Calculated properties

[r2SCAN] Ge1 Rb2 Se4 Zn1 (space group I-42m, #121), Li atom occupying a Zn lattice site, 1 out of 4: substitutional energy = 0.38 eV
[r2SCAN] Mg3CdZn2Se6 (space group Cm), neutral Mg vacancy (site 3 of 3), 36-atom cell: mean outward NN displacement Δr around the defect = -0.094 Å, largest displacement magnitude among host-lattice atoms = 0.173 Å